First-principles data

Li2CdCl4 (Imma) by r²SCAN -> Cd 4d orbital occupancy per atom 10, VBM-referenced center of mass of the occupied Cd 4d partial DOS -6.43 eV, Cl 3p orbital occupancy per atom 5.7, VBM-referenced center of mass of the occupied Cl 3p partial DOS -1.36 eV